Computed values

Formula, System, Theory, Remark, Shift of the vacuum level by the adsorbate (relative to the adsorbate-free surface) [eV]
"hydroxylated monoclinic ZrO2(-111), with 4.5 bridging OH per nm²", "intact adsorbed TiCl4, coverage 0.75 per nm²", r2SCAN on r2SCAN+rVV10 geometries, a bond of the surface opens, 1.01
"hydroxylated α-cristobalite SiO2(101) (single silanols, 4.9 OH/nm²)", "adsorbed product of the step O-SiHMe(OEt)* + O3 → O-SiH(OEt)(OOOMe)* (earlier: SiHMe(OEt)2 binds at O-H and loses OEt as EtOH), surface coverage 0.61 nm⁻²", r2SCAN on r2SCAN+rVV10 geometries, the product may have lower forms, -0.29
"bare Ge(100), with buckled dimers (p(2×2))", "intact adsorbed RuCp2, coverage 0.78 per nm²", r2SCAN on r2SCAN+rVV10 geometries, "partly dissociated, with a bond stretched by over 18%", -1.08
clean rutile TiO2(110), "reacted SiMe3Cl (split into C3H9Si (on O) and Cl (on Ti)), surface coverage 0.87 nm⁻²", r2SCAN on r2SCAN+rVV10 geometries, other products may be lower, -0.39
bare (0001)-oriented β-Si3N4 surface, "reacted CF4 (split into CF2 (on N) and 2 × F (on Si)), surface coverage 0.67 nm⁻²", r2SCAN on r2SCAN+rVV10 geometries, "the surface is metastable, as it has a lower form; other products may be lower", 0.12
"bare, unpassivated (-111) surface of the monoclinic polymorph of HfO2", "adsorbed product of the step TiCl3* → TiCl2* + Cl* (earlier: TiCl4 dissociates at its bond to Cl), surface coverage 0.76 nm⁻²", r2SCAN on r2SCAN+rVV10 geometries, the product may have lower forms, 0.64